Simulation summary

With ωB97X-D3(BJ), we obtain for the precursor complex in the gas-phase ligand metathesis of TaH2F3 with BH3 giving TaH3F2 and BH2F (spin multiplicity 1) a B-F distance (bond that the reaction forms) of 3.06 Å and a B-F Mayer bond order (bond that the reaction forms) of 0.00.